{"formula": "gaseous RuOBr2", "case": "name: dibromooxoruthenium", "xc": "ωB97M-V//ωB97X-D3(BJ)", "remark": "not checked against measurements; spin-contaminated", "vertical electron detachment energy of the anion [eV]": 3.38}
{"formula": "gaseous Sn(O)Me2", "case": "name: dimethyloxotin", "xc": "ωB97M-V//ωB97X-D3(BJ)", "remark": "not checked against measurements; spin-contaminated", "vertical electron detachment energy of the anion [eV]": 2.09}